Within PET-MAD-S 1.6 (machine-learned potential), GaSc2N3 (space group P4/mmm) (lattice fixed to that of Sc2AlN3) is found to have a Voigt–Reuss–Hill shear modulus of 168.0 GPa, a modulus of elasticity (Hill average) of 408.6 GPa, an elastic stiffness constant C11 of 473.3 GPa, an elastic stiffness constant C12 of 95.16 GPa, an elastic stiffness constant C13 of 142.6 GPa and an elastic stiffness constant C33 of 450.1 GPa.